Computed values

[r2SCAN+rVV10//rev-vdW-DF2] SiHCl₃ adsorbed on the Si-terminated Mo₃Si(110) surface pre-covered by 8.9 Cl nm⁻², 1.35 nm² cell (remark: the same calculation in rev-vdW-DF2 missed its lab check on clean surfaces; it binds differently on the clean surface): adsorption energy relative to that on the clean surface (positive = destabilized) = 0.11 eV
[RPBE//rev-vdW-DF2] the reaction (CH3)2NNH2* → CH3N(CH2)NH2* + H* on Ru(0001) precovered with 3.1 Me-amd per nm², 1.59 nm² cell, Me-amd: N,N'-dimethylacetamidinate (remark: any barrier to entering the layer is left out): TS energy vs. gas-phase reactant = 2.43 eV